DFT results

When Br8 K2 Pb1 U1 (P2/m) is calculated with r2SCAN+U shifted to the HSE06 gap, the ideal solar cell efficiency for a 0.5 μm thick absorber with direct absorption only is 3.5 %. We ran r2SCAN+rVV10 shifted to the HSE06 gap on C12H36I4O6S6Zn (R-3) and found that its ideal solar cell efficiency for a 0.5 μm thick absorber with direct absorption only is 6.0 %. We ran r2SCAN+rVV10 shifted to the HSE06 gap on Al2 Cs1 Hg1 I8 (P-3) and found that its ideal solar cell efficiency for a 0.5 μm thick absorber with direct absorption only is 5.9 %. When C18H8S6 (P2_1/c) is calculated with r2SCAN+rVV10 shifted to the HSE06 gap, the ideal solar cell efficiency for a 0.5 μm thick absorber with direct absorption only is 14.4 %. When Eu1 F6 Ti1 (Fm-3m) is calculated with r2SCAN shifted to the HSE06 gap, the ideal solar cell efficiency for a 0.5 μm thick absorber with direct absorption only is 6.8 %. When C22H30N4O12Zn3 (P-1) is calculated with r2SCAN+rVV10 shifted to the HSE06 gap, the ideal solar cell efficiency for a 0.5 μm thick absorber with direct absorption only is 1.1 %. We ran r2SCAN+rVV10 shifted to the HSE06 gap on Br6 Cs1 Pu2 (C2/m) and found that its ideal solar cell efficiency for a 0.5 μm thick absorber with direct absorption only is 11.8 %. When Cl10 Cs4 O1 Os2 (Pbca) is calculated with r2SCAN+rVV10 shifted to the HSE06 gap, the ideal solar cell efficiency for a 0.5 μm thick absorber with direct absorption only is 14.9 %. When Cr2 O15 P5 (P2/c) is calculated with r2SCAN+U shifted to the HSE06 gap, the ideal solar cell efficiency for a 0.5 μm thick absorber with direct absorption only is 5.0 %. When Tl2BaFe3F12 (C2/m) is calculated with r2SCAN+U shifted to the HSE06 gap, the ideal solar cell efficiency for a 0.5 μm thick absorber with direct absorption only is 7.3 %. We ran r2SCAN shifted to the HSE06 gap on F8 Rb2 Rh1 (C2/m) and found that its ideal solar cell efficiency for a 0.5 μm thick absorber with direct absorption only is 5.3 %. We ran r2SCAN shifted to the HSE06 gap on Ge1 O24 P6 Ta3 (R3) and found that its ideal solar cell efficiency for a 0.5 μm thick absorber with direct absorption only is 13.4 %. When C15H9N (Fdd2) is calculated with r2SCAN+rVV10 shifted to the HSE06 gap, the ideal solar cell efficiency for a 0.5 μm thick absorber with direct absorption only is 1.2 %. When Ba1 F6 Sb1 (C2/m) is calculated with r2SCAN shifted to the HSE06 gap, the ideal solar cell efficiency for a 0.5 μm thick absorber with direct absorption only is 5.8 %. We ran r2SCAN+rVV10 shifted to the HSE06 gap on C17H16N2S (P-1) and found that its ideal solar cell efficiency for a 0.5 μm thick absorber with direct absorption only is 15.2 %. We ran r2SCAN+rVV10 shifted to the HSE06 gap on Cl6 In1 Pu2 (P-31m) and found that its ideal solar cell efficiency for a 0.5 μm thick absorber with direct absorption only is 19.0 %. We ran r2SCAN shifted to the HSE06 gap on K4GdNp3O12 (Im-3m) and found that its ideal solar cell efficiency for a 0.5 μm thick absorber with direct absorption only is 6.4 %. When Ba2 Cu2 F12 Ga1 (P-1) is calculated with r2SCAN shifted to the HSE06 gap, the ideal solar cell efficiency for a 0.5 μm thick absorber with direct absorption only is 5.4 %. We ran r2SCAN+rVV10 shifted to the HSE06 gap on TlPu2I6 (P-31m) and found that its ideal solar cell efficiency for a 0.5 μm thick absorber with direct absorption only is 11.3 %. We ran r2SCAN+rVV10 shifted to the HSE06 gap on C16H18O6 (P-1) and found that its ideal solar cell efficiency for a 0.5 μm thick absorber with direct absorption only is 1.8 %. We ran r2SCAN+rVV10 shifted to the HSE06 gap on (CNS3Br)(AsF6) (P-1) and found that its ideal solar cell efficiency for a 0.5 μm thick absorber with direct absorption only is 12.5 %.